Simulation summary

At the DFT-PBEsol level, a 2D form of ScTaSe2Te2 (remark: doubtful: it includes the strain energy of another functional's geometry) shows a formation energy of -0.83 eV per atom.
According to DFT-PBEsol, Pb2ZrSnO6 [Amm2] has a formation energy of -2.03 eV per atom.
At the PBE0 level, CaO2 [I4/mmm] (on the lattice of SrO2) shows a calculated band gap of 5.34 eV.
According to mBJ, ScGaAl2N4 [Pm] (+0.8% biaxial strain in the (001) plane) has an electron effective mass of 0.36 electron masses.
According to PET-MAD-S 1.6 (machine-learned potential), ordered Ge0.75Si0.25 [P3m1] (-1.5% [0001] uniaxial strain, lateral dimensions fixed) has an energy relative to the unstrained cell of 2.518 meV/atom and a uniaxial stress, positive in tension of -2.475 GPa.
At the HSE06+D3(BJ) level, a sheet of CdGeCl6 shows a calculated smallest direct gap of 3.953 eV.
According to HSEsol, ordered InP0.5As0.5 [P3m1] has a calculated smallest direct gap of 0.849 eV.
According to DFT-PBEsol, silver copper antimonide (AgCu2Sb) [F-43m] has a volume of 16.2 Å³ per atom.